{"formula": "lone Ge adatom on bare wurtzite ZnO(10-10)", "xc": "transition-state theory on r2SCAN+rVV10", "remark": "this method missed its lab check on barriers; a lower site may have been missed; the adatom is metastable, as it's lower once it enters or rearranges the surface", "site-to-site jump frequency per path along the second-easiest direction at 25 °C [s⁻¹]": 2.4e-10, "site-to-site jump frequency per path along the second-easiest direction at 100 °C [s⁻¹]": 6e-06, "site-to-site jump frequency per path along the second-easiest direction at 250 °C [s⁻¹]": 0.63, "site-to-site jump frequency per path along the second-easiest direction at 400 °C [s⁻¹]": 380}
{"formula": "single tin atom on the (110) face of rhodium", "xc": "transition-state theory on PBEsol", "remark": "the same calculation in r2SCAN+rVV10 missed its lab check on barriers", "site-to-site jump frequency per path along the second-easiest direction at 25 °C [s⁻¹]": 2.9e-11, "site-to-site jump frequency per path along the second-easiest direction at 100 °C [s⁻¹]": 1.1e-06, "site-to-site jump frequency per path along the second-easiest direction at 250 °C [s⁻¹]": 0.20, "site-to-site jump frequency per path along the second-easiest direction at 400 °C [s⁻¹]": 160}
{"formula": "a single Au adatom on bare InP(110)", "xc": "transition-state theory on HSE06//r2SCAN+rVV10 with r2SCAN+rVV10's prefactor", "remark": "the same calculation in r2SCAN+rVV10 missed its lab check on barriers", "site-to-site jump frequency per path along the second-easiest direction at 25 °C [s⁻¹]": 0.078, "site-to-site jump frequency per path along the second-easiest direction at 100 °C [s⁻¹]": 38, "site-to-site jump frequency per path along the second-easiest direction at 250 °C [s⁻¹]": 45000, "site-to-site jump frequency per path along the second-easiest direction at 400 °C [s⁻¹]": 2.2e+06}